Simulation summary

- MgSc2In [Pmmm]: MACE-MPA-0 (machine-learned potential) bulk elastic modulus 53 GPa
- IrGe2 [Pnnm]: PBEsol (remark: without LO-TO splitting) highest optical phonon frequency at Γ 270 cm⁻¹
- monoclinic Sr4TiSnO8 [No. 12]: PBEsol (remark: without LO-TO splitting) highest optical phonon frequency at Γ 788 cm⁻¹
- η-AuSn4 [No. 68]: r²SCAN mean density of states in a window of roughly ±0.4 eV centred on EF 0.404 states/eV per atom
- CoAg3C6P6 [P-31m]: LDA (remark: doubtful: it relaxed to a cell whose proportions differ from the given one's by over 8%; without LO-TO splitting) highest optical phonon frequency at Γ 1315 cm⁻¹
- orthorhombic Cs2HgClBr3 [No. 71]: LDA hole conductivity effective mass (directional harmonic mean) 0.597 m_0, GH 6.30 GPa, Hill Young's modulus EH 17.29 GPa, isotropic Poisson ratio (VRH) 0.372, longitudinal sound speed in the polycrystalline material 2.495 km s⁻¹
- rhombohedral Al2AsSb [No. 160], uniaxially strained by +2% along [0001]: HSE06 calculated minimum direct band gap 1.066 eV
- LaTa2Ge2 [I4/mmm]: MACE-MPA-0 (machine-learned potential) atomic volume 21.0 Å^3/atom